Calculated properties

formula	space group	case	theory	remark	result
Σ77 (645)[11-2] symmetric tilt grain boundary in CsCl-type RhAl	-	-	DFT-r2SCAN	not checked against measurements	separation energy 3.12 J m⁻²
HfO$_2$/SiO$_2$/Si(001)	-	Si atom (bonded to 1 H at 1.49 Å, 2 O at 1.62 to 1.63 Å and 1 Si at 2.37 Å; bonded to the added H; 0.1 Å into the Si from the Si/SiO2 interface at the channel's upper face) at interstitial H (charge 0; spin moment 1 μB; 0.2 Å into the Si from the Si/SiO2 interface at the channel's upper face) in a stack	PBEsol ΔSCF on HSE06 geometries	atoms' shifts narrowly missed their lab check; one small model of the interface; the frozen core made Si's shifts 12% too large in test molecules	Si 2p ΔBE (initial-state part, ref. mean BE inside the Si without the defect) 0.92 eV; ΔBE(Si 2p), final-state term, w.r.t. mean line inside defect-free Si 0.85 eV
Na–Tl pair (neutral atoms, isolated)	-	lowest-energy state found, with respect to the isolated atoms	scalar-relativistic MP2	not checked against measurements; lacks spin-orbit coupling, which matters here	interatomic potential energy U(r) at r = 0.9 Å 183.0 eV; interatomic potential energy U(r) at r = 1 Å 119.3 eV; interatomic potential energy U(r) at r = 1.1 Å 77.18 eV; interatomic potential energy U(r) at r = 1.2 Å 50.35 eV; interatomic potential energy U(r) at r = 1.3 Å 33.33 eV; interatomic potential energy U(r) at r = 1.4 Å 22.44 eV
3C-silicon carbide	-	Ba on the Si site	DD-RSH-CAM	-	nearest-neighbour distance d$_{NN}$ of Ba (neighbour: C), charge +2 2.39 angstrom; off-center distance of the Ba dopant, charge state +2 0.01 angstrom; nearest-neighbour distance d$_{NN}$ of Ba (neighbour: C), charge +1 2.37 angstrom; off-center distance of the Ba dopant, charge state +1 0.16 angstrom; nearest-neighbour distance d$_{NN}$ of Ba (neighbour: C), charge 0 2.36 angstrom; off-center distance of the Ba dopant, charge state 0 0.18 angstrom
one adsorbed Mn atom on an Mo(110) substrate	-	-	r2SCAN+rVV10	-	closest Mo separation at the energetically most favourable adsorption site 2.61 angstrom; height above the topmost atom of the clean surface at the most stable adsorption site 2.06 angstrom; Bader partial charge at the energetically preferred site 0.23 e; absolute Hirshfeld spin moment of the adatom at its most stable site 4.39 Bohr magnetons
Pt5Ga3	Cmmm	r2SCAN structure, axes c < a < b	r2SCAN + Boltzmann transport with a constant mean free path	not checked against measurements; the lattice has imaginary phonons at 295 K in one or more functionals	orbital magnetoresistance with the field perpendicular to the current (three-axis average, field × mean free path = 100 T nm) 1.1 %; orbital magnetoresistance with the field perpendicular to the current (three-axis average, field × mean free path = 1000 T nm) 30 %; relative resistivity change from orbital motion in a longitudinal magnetic field, averaged over three axes at Bℓ = 100 T nm 0.66 %; relative resistivity change from orbital motion in a longitudinal magnetic field, averaged over three axes at Bℓ = 1000 T nm 20 %
As-doped 2H-MoS$_2$ (P63/mmc) with 1% of S sites substituted (3.7×10²⁰ cm⁻³)	-	bulk layered material, ordered neutral dopants, lattice constants fixed at pristine r2SCAN+rVV10 values, SOC neglected	r2SCAN on r2SCAN+rVV10 geometries	not checked against measurements	Fermi level position below the valence band maximum 0.226 eV; E$_C$ − E$_F$ 1.227 eV
CaRh2B2	Fddd	r2SCAN structure, axes a < b < c	LAK + Boltzmann transport with a constant mean free path	the same calculation in r2SCAN missed its lab check	initial slope dρ_H/dB of the ordinary Hall resistivity for B ∥ a at 295 K (negative if electron-like) 21.0 ×10⁻¹⁰ m³/C; normal Hall coefficient at 295 K (low field along b, negative for n-type conduction) 4.33 ×10⁻¹⁰ m³/C; low-field ordinary R$_H$ (295 K, H ∥ c) -6.54 ×10⁻¹⁰ m³/C; directionally averaged low-field Hall coefficient R$_0$ at T = 295 K 6.26 ×10⁻¹⁰ m³/C
A-lanthanum oxide	-	O self-interstitial, charge +1, spin 1/2, about Ci symmetry, nucleus: La with 7 O at 2.36 to 2.73 Å, 4.73 Å from the atom with the most spin, mean of 2 alike	DFT-HSE06	this charge is never the stable one; the isotropic part lacks core polarization	principal ¹³⁹La hyperfine coupling of smallest magnitude 0.24 MHz; principal ¹³⁹La hyperfine coupling of second-largest magnitude 0.29 MHz; largest-magnitude principal value of the ¹³⁹La hyperfine tensor 2.73 MHz
W	Im-3m	Al on W's site next to a vacancy of W, in the lowest form on its migration path	DFT-PBEsol	this method missed its lab check	relaxation volume -6.4 Å³
amorphous Si3N4 with 4.3 NH2 and 4.3 NH per nm²	-	reaction [C2H3O2]* + Hf(NO3)4 → NO3* + [C2H3O2]Hf(NO3)3 at a full inhibitor layer of acetic acid (bound by AcOH + NH2* → C2H3O2* + NH3; 4.3 per nm²), less one molecule per cell,, 1.16 nm² cell, gas at 10 Pa	transition-state theory on r2SCAN+rVV10	not checked against measurements; from a constrained structure, not a true saddle; its edge-sharing tetrahedra may be unusually reactive; one patch of a glass that a learned potential made; the slab has a lower form; with estimated vibrations	log10 of the pre-exponential factor for the reaction from the adsorbed state in s⁻¹ at 250 °C 13.1; decadic logarithm of the rate coefficient in s⁻¹ for reaction out of the adsorbed state at 250 °C -8.5
am-In$_2$O$_3$	-	O atom (bonded to 3 In; 3.28 Å from the defect) at an O vacancy (charge +2; the missing O was bonded to 3 In; nearest metals In at 2.4 Å, In at 2.6 Å, In at 2.8 Å, In at 3.8 Å and In at 3.9 Å)	DFT-r2SCAN	such values missed their lab check; a learned potential made the glass	¹⁷O quadrupole coupling C_Q (eQV_zz/h) 2.51 MHz; quadrupolar asymmetry parameter η$_Q$ 0.63
SiOCH, modeled as methylated amorphous SiO$_2$ with 2.8 Si-CH$_3$ and 1.4 OH per nm²	-	reaction [C4H12NSi]* + Ru(acac)2(CO)2 → [C4H12NSi]Ru(acac)2(CO)* + CO (Ru(acac)2(CO)2 = bis(acetylacetonato)dicarbonylruthenium) at a full inhibitor layer of bis(dimethylamino)dimethylsilane (bound by SiMe2(NMe2)2 + H* → SiC4H12N* + C2H7N; 0.7 per nm²), supercell area 1.45 nm², p$_{gas}$ = 10 Pa	transition-state theory on r2SCAN+rVV10	not checked against measurements; one patch of a glass that a learned potential made; the slab may have a lower form; with estimated vibrations	log10 of the pre-exponential factor for the reaction from the adsorbed state in s⁻¹ at 250 °C 11.7; decadic logarithm of the rate coefficient in s⁻¹ for reaction out of the adsorbed state at 250 °C -9.7
sliding α-In$_2$Se$_3$ vdW bilayer (outer cation planes fourfold coordinated, initial stacking AbBcA BaCcB, final stacking AbBcA CbAaC)	-	-4% equibiaxial strain, bottom-up stacking notation, uppercase anions	rev-vdW-DF2	the same calculation in r2SCAN+rVV10 missed its lab check; a layer's own planes slip at some shifts, so it may keep its form only by symmetry; sensitive to the choice of valence shells	width of a shear stacking boundary according to the Frenkel-Kontorova model 3.61 nm
zincblende Si$_{0.5}$Ge$_{0.5}$	F-43m	Ni on the Si site, ordered alloy, total magnetic moment 1 μB for q = +1 and 2 μB for q = 0	HISS	the same atoms are lower as another defect; the spin is unsure	mass-weighted lattice relaxation ΔQ between the +1 and 0 charge states 2.69 amu^½ Å; max. atomic displacement, +1/0 0.19 angstrom
mono-Cl-terminated Ge(100)-(2×1) (one Cl bonded to each dimer atom)	-	etch step (*Ge)GeCl3 + *Ge-Cl → *Ge-*Ge + GeCl4(g), where the two that stay were already bonded before the step (GeCl4 leaving, with a neighbour's Cl; once the site has reacted with 2 Cl2), A = 1.28 nm² per surface cell	transition-state theory on r2SCAN+rVV10	this method missed its lab check on barriers; includes the strain of a crowded layer	log10(k [s⁻¹]) of the activated step at 25 °C 6.5; log10(k [s⁻¹]) of the activated step at 250 °C 9.6; log10(k [s⁻¹]) of the activated step at 600 °C 11.2
the gas-phase ligand exchange SiCl4 + Al(N(CH3)2)3 → SiCl3N(CH3)2 + Al(N(CH3)2)2Cl	-	-	transition-state theory with Eckart tunneling on ωB97M-V//ωB97X-D3(BJ)	not checked against measurements	log10 rate constant (cm3 molecule-1 s-1, 100 °C, high-P limit) -16.6; log10 rate constant (cm3 molecule-1 s-1, 200 °C, high-P limit) -16.3; log10 rate constant (cm3 molecule-1 s-1, 300 °C, high-P limit) -16.1; log10 rate constant (cm3 molecule-1 s-1, 400 °C, high-P limit) -15.9
reaction GeHFCl$_2$(g) + e⁻ → GeHCl$_2$⁺(g) + F⁻(g) + e⁻	-	-	B2GP-PLYP-D3(BJ)//ωB97X-D3(BJ)	not checked against measurements	E$_{th}$ (thermochemical, 0 K) 10.07 eV
a single W adatom on Ru(0001) with Si in a quarter of its top layer	-	-	transition-state theory on PBEsol	not checked against measurements; the added element's arrangement is assumed	adatom hop rate per path along the easy diffusion direction at 25 °C 9.8 s⁻¹; adatom hop rate per path along the easy diffusion direction at 100 °C 1900 s⁻¹; adatom hop rate per path along the easy diffusion direction at 250 °C 780000 s⁻¹; adatom hop rate per path along the easy diffusion direction at 400 °C 2.2e+07 s⁻¹
iridium	Fm-3m	[221] tensile deformation with full transverse and shear relaxation	DFT-r2SCAN	past the first instability in r2SCAN	dilatation at 7.5% applied strain in tension 4.2 %; dilatation at 8.8% applied strain in tension 4.8 %; dilatation at 10% applied strain in tension 5.2 %; dilatation at 11.2% applied strain in tension 5.6 %; dilatation at 12.5% applied strain in tension 5.7 %
P-doped 4H-SiC (P6₃mc, 1.3×10²¹ cm⁻³, 2.78% of C sites substituted)	-	r2SCAN cell dimensions of the dopant-free crystal, periodic neutral dopants, h site 4-fold coordinated by Si, local point group 3m, spin-orbit effects excluded	TASK on r2SCAN geometries	not checked against measurements; another form is close in energy, and other methods may prefer it	band velocity at E$_F$ normalised to the undoped value after correction for band folding by the dopant array 0.98; Fermi-surface spectral weight of the unfolded band 91 %; proportion of the band's wavefunction weight on P sites at E = E$_F$ 3.5 %; wavefunction weight of the undoped band on the replaced atom at k$_F$ 0.7 %
aluminum	Fm-3m	freestanding 0.69-nm-thick (111)-oriented thin film, 3 monolayers	RPBE on rescaled r2SCAN geometries	-	density of states at the Fermi level 0.429 states/(eV atom)
gallium arsenide	F-43m	substitutional Ga on the As site at a perfect screw dislocation, Burgers vector 1/2⟨110⟩, line along ⟨110⟩, core structure: glide set, reconstructed with a double period, one defect per 16.0 Å of line	HSE06 on r2SCAN geometries	the same calculation in r2SCAN missed its lab check in Si	defect–dislocation binding energy at E$_F$ = E$_V$ + 0.17 eV, positive for attraction 1.86 eV; defect–dislocation binding energy at E$_F$ = E$_V$ + 1.16 eV, positive for attraction 1.20 eV
oxygen adatom on free-standing single-layer 1T-SnSe$_2$	-	-	dielectric-dependent range-separated hybrid r2SCAN	the same atoms are lower as another defect; such values missed their lab check	(+2/0) defect level above the top of the valence band 0.44 eV; (+2/0) defect level below the bottom of the conduction band 1.92 eV; vacuum-aligned ε(+2/0) -6.61 eV